Computed values

According to HISS, Al on Ga's site near the interface of amorphous SiO2 on β-Ga2O3(-201) (2.5 Å deep, β-Ga2O3 side of interface 1) (remark: one site in one model; includes a wider rearrangement of the stack; involves a charge at which the stack's own anions bond to each other; the same calculation in HSE06 missed its lab check) has a (+2/0) charge transition level above the VBM of β-Ga2O3 of 1.82 eV.